Calculations on a free pair of neutral xenon and hafnium atoms (lowest electronic state found, relative to the separate atoms) with scalar-relativistic Hartree-Fock (remark: not checked against measurements; lacks spin-orbit coupling, which matters here) yield a V(r = 1.2 Å) of 145.9 eV, a V(r = 1.3 Å) of 101.6 eV, a V(r = 1.4 Å) of 71.46 eV, a V(r = 1.5 Å) of 50.81 eV, a V(r = 1.6 Å) of 36.48 eV and a V(r = 1.8 Å) of 19.09 eV.
With scalar-relativistic ωB97M-V, we obtain for an isolated pair of neutral Zr and Sn atoms (lowest electronic state found, relative to the separate atoms) (remark: not checked against measurements) a V(r = 0.3 Å) of 11659.3 eV, a V(r = 0.35 Å) of 8010.3 eV, a V(r = 0.4 Å) of 5510.4 eV, a V(r = 0.45 Å) of 3919.8 eV, a V(r = 0.5 Å) of 2890.8 eV and a V(r = 0.6 Å) of 1672.6 eV.